Computed values

formula, symmetry, functional, magnetic moment per atom [Bohr magnetons per atom]
Sn6NiO8, "Fm-3m, No. 225", DFT-r2SCAN, 0.00
Ge7Si, "P-43m, No. 215", r²SCAN+rVV10, 0.00